Computed values

| Crystal | Space group | Case | Method | Remark | Result |
|---|---|---|---|---|---|
| tetragonal LuAgS2 | I41/amd | - | HSE06@PBE | - | calculated band-gap energy 1.74 eV |
| LuTaO4 | P2/c | +0.75% uniaxial strain along [100] | PBE | doubtful | hole conductivity effective mass (directional harmonic mean) 2.078 m_0 |
| trigonal Pt2Al3 | P-3m1 | at 5 GPa | WC | - | volume per atom 15.7 Å³/atom |
| C15 KBi2 | - | +2.4% biaxial strain in the (001) plane | PET-MAD-S 1.6 (machine-learned potential) | - | energy difference ΔE with respect to the unstrained lattice 5.447 meV/atom; mean in-plane normal stress in the tension-positive convention 0.979 GPa |
| CdMnTe2 | R3m | - | PBE | not the ground state | lowest optical phonon frequency at Γ (imaginary shown as negative) 33.59 cm-1 |
| hexagonal LaY | P-6m2 | - | PBE | - | volume per atom 35.2 Å³/atom |
| AlTaO4 | Cmc21 | +2.25% biaxial strain in the (001) plane, other dimensions held | PBEsol | doubtful | CBM effective mass 2.09 m_0 |
| rhombohedral InAlNSb | R3m | +2% biaxial strain in the (0001) plane, other dimensions held | r2SCAN | - | DOS within ~0.2 eV of EF 0.200 states/eV per atom |
| rhombohedral ScInGaAlO6 | R3 | +1.5% biaxial strain in the (0001) plane | GLLB-SC | - | calculated band-gap energy 5.30 eV |
| orthorhombic HfSnO4 | Cmmm | - | PET-OMat-S (machine-learned potential) | - | volume per atom 12.7 Å³/atom |
| hexagonal KHgSb | P63/mmc | -1.5% uniaxial strain along [1-100] | PBEsol | - | mean strain normal to the load axis 0.627 % |
| rhombohedral Hf4ZrCN4 | R3m | +1% biaxial strain in the (0001) plane | LDA | - | DOS within ~0.2 eV of EF 0.306 states/eV per atom |